compound & space group & functional & result \\
\hline
tetragonal Pr$_{8}$CoV$_{3}$O$_{32}$As$_{4}$ & I$\bar{4}$ & r²SCAN & density 5.72 g/cm^3; decomposition energy ΔE$_{d}$ (compound minus competing phases) 30 meV/atom \\
trigonal Au$_{3}$CsS$_{2}$ & P$\bar{3}$m1 & r2SCAN+rVV10 & calculated min. direct gap 2.18 eV \\